First-principles data

compound & case & theory & remark & Gibbs energy of reaction at 298 K and 1 bar [kJ/mol] & Gibbs energy of reaction at 500 K and 1 bar [kJ/mol] & Gibbs energy of reaction at 700 K and 1 bar [kJ/mol] \\
\hline
the gas-phase reaction WCl5(NCMe) → WCl5 + MeCN & NCMe: acetonitrile & ωB97M-V//PBE0-D3(BJ) & this method missed its lab check; spin-orbit coupling is treated only roughly & 30 & 0.0 & -30 \\